Ga₃As₂Sb (space group No. 44) by HSE06@PBE → theoretical Eg^dir 0.799 eV
BaMg₂Bi₂ (space group No. 164), -1.2% uniaxial strain parallel to [0001] by LDA (remark: without LO-TO splitting) → highest phonon wavenumber at q = 0 (without LO–TO splitting) 231 cm⁻¹
TlGa₂P₃ (space group No. 119) by GGA-PBE → theoretical Eg^dir 0.334 eV
SrAg₂ZrSe₄ (space group No. 35) by GGA-PBE (remark: without LO-TO splitting) → highest phonon wavenumber at q = 0 (without LO–TO splitting) 228 cm⁻¹
TiTaCo₆ (space group No. 123), -1% uniaxial strain parallel to [100] by EAM (force field) → V/N 12.5 Å3/atom
NaLiMn₄S₈ (space group No. 216), 15 GPa by r²SCAN → density of states N(E) averaged over approximately EF ± 0.4 eV 0.368 states/eV per atom, DOS spin polarization near EF -74.81 %, max. atomic spin moment ms 2.523 μB
TaC (space group No. 186) by GGA-PBE → mass density 11.39 g cm⁻³, mean nearest-neighbour (NN) spacing 2.088 Å, lattice parameter a 3.429 Å, lattice constant c 16.58 Å, mean bond length between the Ta site and its 4 nearest neighbours 2.091 Å; vs experiment: TaC (fcc, Fm-3m): density 14.5 g/cm³
CuIn₃As₂Se₂ (space group No. 115), +1.5% uniaxial strain parallel to [110] by GGA-PBEsol → energy relative to the unstrained structure 0.651 meV/atom
In2Al2P3Sb (space group Amm2), Imm2 order by PET-MAD-S 1.6+D3(BJ) (machine-learned potential) → V/N 24.7 Å3/atom
CdZn₃O₄ (space group No. 121) by MACE-MPA-0 (machine-learned potential) (remark: without LO-TO splitting) → highest phonon wavenumber at q = 0 (without LO–TO splitting) 484 cm⁻¹
BaSrTi₂O₆ (space group No. 160), (0001)-plane biaxial strain: -2.4% by optB88-vdW (remark: doubtful) → directionally averaged hole effective mass (harmonic mean) 1.274 m_0
Bi₂Te₃, atomically thin sheet, -1% in-plane biaxial strain by MS2 → electron affinity 4.24 eV